[r²SCAN+rVV10] manganese nitride (Mn₆N) (P3̄1m): near-Fermi-level density of states (DOS, window half-width ≈ 0.2 eV) = 1.033 states/eV per atom